crystal & space group & system & functional & EA [eV] \\
\hline
4H-SrMnO3 & P63/mmc & (10-11) surface, ending in O (out of SrO3) over Sr, from the bulk band edges & r2SCAN+U & 3.1 \\
C$_{14}$H$_{16}$CdN$_2$O$_6$S (010) & C2/c & outermost layer 2 H (out of H$_2$S), subsurface 2 C (out of C$_6$H$_4$O$_4$), 2 H, a half layer of C, 2 H, C$_4$H$_4$O$_4$ (out of C$_6$H$_4$O$_4$), S (out of H$_2$S) and C$_2$N$_2$, from the bulk band edges & hybrid DFT (HSE06) & 1.8 \\
MgH2Se2O8 & P21/c & (010) surface, ending in half a plane of O over Se, O, half a plane of O, O, H, Mg, H, O, 2 O, O, Se, Se, O, 2 O and O, from the bulk band edges & DFT (r2SCAN) & 5.7 \\
BaAg2SnS4 & I222 & (010) surface, ending in 2 S over BaAg2Sn, from the bulk band edges & DFT (r2SCAN) & 4.3 \\
ZnCN2 & I-42d & (100) surface, ending in Zn over CN2, from the bulk band edges & hybrid DFT (HSE06) & 1.9 \\
Sr$_4$RuO$_6$ (01$\bar{1}$2) & R$\bar{3}$c & outermost layer O, subsurface 2 Sr, from the bulk band edges & DFT (r2SCAN) & 2.5 \\
Mg4VO5 & I4/m & (310) surface, ending in Mg4VO5 over Mg4VO5, from the bulk band edges & r2SCAN+U & -0.1 \\
TlCl2 & I41/a & (001) surface, ending in Cl over Tl, from the bulk band edges & r2SCAN+rVV10 & 5.3 \\
CoSnF$_6$ (01$\bar{1}$2) & R$\bar{3}$ & outermost layer a half layer of F, subsurface 2 F and CoSn, from the bulk band edges & r2SCAN+U & 5.3 \\
Ba$_6$Bi$_2$Te$_3$O$_{18}$ (011) & Immm & outermost layer Ba, subsurface O and 2 O, from the bulk band edges & DFT (r2SCAN) & 1.4 \\
RuP$_2$O$_7$ (011) & P$\bar{1}$ & outermost layer a half layer of O, subsurface P, a half layer of O and 2 O, from the bulk band edges & hybrid DFT (HSE06) & 7.2 \\
FeAlF$_6$ (11$\bar{2}$0) & R$\bar{3}$ & outermost layer F, subsurface F, F and FeAl, from the bulk band edges & r2SCAN+U & 7.6 \\
α-CoC$_2$O$_4$·2H$_2$O (20$\bar{1}$) & - & outermost layer 2 H, subsurface O, from the bulk band edges & hybrid DFT (HSE06) & 2.0 \\
Ba$_3$Sn$_2$ (102) & P4$_3$2$_1$2 & outermost layer Ba, subsurface Ba and 2 Ba, from the bulk band edges & DFT (r2SCAN) & 1.6 \\
Ga$_4$Sb$_3$As (101) & I$\bar{4}$2m & outermost layer a half layer of Sb, subsurface Ga, from the bulk band edges & r2SCAN+rVV10 & 4.2 \\
AgP15 & P-1 & (1-11) surface, ending in 3 P over 3 P and 3 P, from the bulk band edges & hybrid DFT (HSE06) & 3.9 \\
WMoS4 & Amm2 & (010) surface, ending in 2 S over WMo, from the bulk band edges & hybrid DFT (HSE06) & 4.1 \\
rhombohedral LaGaO3 & R-3c & (10-11) surface, ending in half a plane of LaO over O, from the bulk band edges & hybrid DFT (HSE06) & 0.9 \\
CsUO$_2$(SeO$_3$)Cl (011) & P2$_1$/c & outermost layer Cl, subsurface O, from the bulk band edges & hybrid DFT (HSE06) & 4.0 \\
BaVO$_2$(PO$_4$) & P2$_1$/c & (10$\bar{2}$) slab, outermost layer O, subsurface O, from the bulk band edges & hybrid DFT (HSE06) & 3.9 \\
La$_6$RhGe$_2$S$_{14}$ (010) & P1 & outermost layer S, subsurface S and La, from the bulk band edges & DFT (r2SCAN) & 4.0 \\
Rb$_2$NaCoF$_6$ (001) & Immm & outermost layer F, subsurface 2 Rb, from the bulk band edges & r2SCAN+U & 4.0 \\
Lu$_2$WO$_6$ (001) & P2/c & outermost layer a half layer of Lu, subsurface 2 O, from the bulk band edges & hybrid DFT (HSE06) & 2.6 \\
MoN$_2$ (molybdenum dinitride) & P$\bar{6}$m2 & (0001) slab, outermost layer N, subsurface Mo, from the bulk band edges & hybrid DFT (HSE06) & 5.6 \\